{"formula": "CuGaSn", "sg": "I4mm", "xc": "PBEsol", "cell parameter a [angstrom]": 3.047, "lattice parameter c [angstrom]": 11.58, "mass per unit volume [g/cc]": 7.783, "mean distance to the closest neighbouring atom [angstrom]": 2.696}